{"formula": "tetragonal zircon bismuth orthovanadate", "case": "bismuth on the vanadium site", "xc": "r²SCAN with HSE06 band edges", "remark": "further charges may be stable", "unpaired electrons (charge +3)": 1, "unpaired electrons (charge +1)": 1, "unpaired electrons (charge 0)": 0.00, "unpaired electrons (charge -2)": 0.00}
{"formula": "rutile stannic oxide", "case": "neutral oxygen vacancy defect, q = 0", "xc": "RPA+ on r²SCAN's orbitals", "remark": "this method missed its lab check", "formation energy (against half a free O2 molecule) [eV]": 4.73}
{"formula": "La3CoO6", "sg": "Cmc2_1, orthorhombic", "case": "(110) slab, outermost layer O, subsurface La, O and Co, from the bulk band edges", "xc": "HSE", "ionization energy [eV]": 5.20}
{"formula": "K2HgO2", "sg": "I4/mmm, tetragonal", "case": "(110) slab, outermost layer K2HgO2, subsurface K2HgO2, from the bulk band edges", "xc": "HSE", "ionization energy [eV]": 5.01}
{"formula": "SrZr(PO4)2", "sg": "P-1, triclinic", "case": "zirconium on the strontium site", "xc": "r²SCAN with HSE06 band edges", "remark": "further charges may be stable", "emission width at 300 K (hole capture at charge +1) [eV]": 0.76}
{"formula": "BaGa2Se4", "sg": "Cccm, orthorhombic", "case": "selenium vacancy defect, Wyckoff position 8l (0.24, 0.91, 0)", "xc": "r²SCAN+rVV10 with HSE06 band edges", "transition level above valence band (+2/+1) [eV]": 0.89, "transition level below conduction band (+2/+1) [eV]": 1.92, "transition level above valence band (+1/0) [eV]": 1.10, "transition level below conduction band (+1/0) [eV]": 1.71, "transition level above valence band (0/-1) [eV]": 2.62, "transition level below conduction band (0/-1) [eV]": 0.19}
{"formula": "cubic LaTiO3", "sg": "Pm-3m", "case": "(310) surface, ending in half a plane of O over LaTiO", "xc": "r²SCAN", "work function [eV]": 2.37}
{"formula": "LaAuZn3", "sg": "Cmcm, orthorhombic", "case": "(110) slab, outermost layer Zn, subsurface 2 Zn", "xc": "r²SCAN", "tensile surface stress averaged over directions [N/m]": 0.9}